First-principles data

WSi2 (space group I4/mmm), free-standing 1.78 nm thick (101) film, 18 atomic layers, both faces Si-terminated and cut 0.99 Å above the next W layer, 300 K, current along [1-1-1] / RPBE on rescaled r²SCAN geometries (remark: not checked against measurements) / ballistic conductance per unit width at E − E_F = -0.2 eV 8.93 G₀/nm / ballistic conductance per unit width at E − E_F = -0.1 eV 8.34 G₀/nm / ballistic conductance per unit width at E − E_F = +0.1 eV 6.37 G₀/nm / ballistic conductance per unit width at E − E_F = +0.2 eV 4.87 G₀/nm
amorphous In-Ga-Zn-O (In:Ga:Zn = 5:1:3), O atom (bonded to 4 In at 2.16 to 2.35 Å), sample 1, generated by quenching, no defect introduced / r²SCAN with semicore states (remark: such values missed their lab check; a learned potential made the glass) / electric quadrupole coupling constant C_Q of the O-17 nucleus -2.31 MHz
amorphous Ga2O3, O atom (bonded to 3 Ga at 1.83 to 2.11 Å), defect-free, quenched sample 4 / r²SCAN (remark: such values missed their lab check; a learned potential made the glass) / electric quadrupole coupling constant C_Q of the O-17 nucleus 5.18 MHz / η (EFG) 0.11
pristine W(110), bis(ethylbenzene)molybdenum adsorbed on a full inhibitor layer of bis(dimethylamino)dimethylsilane (bound by SiMe2(NMe2)2 → SiC4H12N* + C2H6N*; 1.3 per nm²), less one molecule per cell,, lateral cell area: 1.48 nm² / transition-state theory on r²SCAN+rVV10 (remark: not checked against measurements; a structure isn't fully relaxed; crowded by its periodic images; with estimated vibrations) / activation energy of non-dissociative desorption at 250 °C (Arrhenius) 3.24 eV / log10 of the prefactor of molecular desorption in s⁻¹ at 250 °C 19.9 / log10 of the first-order rate constant for molecular desorption in s⁻¹ at 150 °C -18.7 / log10 of the first-order rate constant for molecular desorption in s⁻¹ at 250 °C -11.3 / log10 of the first-order rate constant for molecular desorption in s⁻¹ at 350 °C -6.3
trivalent silicon center bonded to two Si and one Ge near the boundary between nitrided SiO2 and Si0.75Ge0.25(110) biaxially strained to match silicon, Si0.75Ge0.25 side of interface 2, d = 1.0 Å / TASK (remark: one site in one model; shallow levels aren't counted) / equilibrium charge state with E_F = E_VBM of Si0.75Ge0.25 0.00 e / stable defect charge state at E_F = E_C of Si0.75Ge0.25 -1 e
alpha-GaN, H_i–Si_Ga pair, charge 0, Cs symmetry, local vibrational mode: the 11th highest of 11, in a phonon gap / r²SCAN / kinetic energy distribution (KED) fraction for the Si atom in the defect 0.51 / mode KE fraction on one Ga (1.93 Å from defect H) 0.05 / fractional contribution to the mode's kinetic energy from the largest contributor of 3 nitrogen atoms 1.82 Å from the defect's silicon 0.05 / mode KE fraction on one Ga (1.94 Å from defect H) 0.04 / kinetic energy distribution (KED) fraction for the 2nd most contributing of 3 N atoms located 1.82 Å from the defect Si 0.04 / mode kinetic energy fraction on N at 1.82 Å from the defect Si atom (3rd highest value among 3 such neighbors) 0.03
atomic Ni adsorbed on Al/Ni-terminated NiAl(110) precovered with 6.4 CH per nm², simulation cell of 0.94 nm² in the surface plane / RPBE//rev-vdW-DF2 (remark: the same calculation in rev-vdW-DF2 missed its lab check on clean surfaces; the layer rearranges into a lower form than its reference) / formation energy relative to Ni(s) 0.24 eV / shift in adsorption energy vs. the clean surface (positive if weaker) -0.63 eV
gas-phase dissociation Ti(vinyl)Cl3⁻ → TiCl3 + C2H3⁻ / ωB97M-V//ωB97X-D3(BJ) (remark: not checked against measurements; unsure, as CCSD(T) disagrees) / dissociation energy (T = 0 K) 4.30 eV